- Sr₂MgB₂S₆ (C2/m): DFT (PBEsol) V/N 20.5 A^3/atom
- Ag2Bi2SeTe3 (C2/m): HISS V/N 28.9 A^3/atom
- ordered SnS₀.₅Se₀.₅ (Cm): DFT (r2SCAN) (remark: doubtful: the cell's symmetry or starting geometry may have kept it from a lower structure) V/N 26.3 A^3/atom
- Cs₂KCuF₆ double perovskite, -0.8% (111) biaxial strain: HSE12 V/N 18.0 A^3/atom